Simulation summary

amorphous mixed oxide of indium, gallium and zinc in the atomic proportions 5:1:6, Zn atom (bonded to 4 O at 1.94 to 2.12 Å), pristine structure from quench run 6
functional: LAK on r2SCAN geometries
remark: such values missed their lab check; a learned potential made the glass
quadrupole coupling C_Q of ⁶⁷Zn: 19.4 MHz